{"compound": "α-cristobalite SiO2(101) with 4.9 single silanols per nm²", "system": "etch step (*O)3GeF + H2O(g) → (*O)2GeF(OH) + *OH (H2O breaking the Ge-O back bond; Ge in place of the reacting Si atom), 1.63 nm² cell", "method": "rev-vdW-DF2//r²SCAN+rVV10", "remark": "r2SCAN+rVV10 missed its lab check on barriers; a higher saddle may lie on the way", "activation barrier (from the adsorbed state) [eV]": 1.28, "transition-state energy (relative to the separated reactants) [eV]": 0.62, "reverse barrier [eV]": 0.65}